Calculated properties

crystal	symmetry	system	functional	theoretical band-gap energy [eV]
CdTeMoO6	-	2D sheet, in-plane uniaxial ε = +3%, ⊥ shortest lattice translation, other dimensions kept constant	PBE0@PBE	5.4
InAlO3	P63/mmc	-	GW (G0W0@PBE)	3.8
Hg2GaAlS4	I-4, #82	-	PBE	0.0
SnGe2Te3	P-3m1	+2% biaxial strain in the (0001) plane	HSEsol	0.2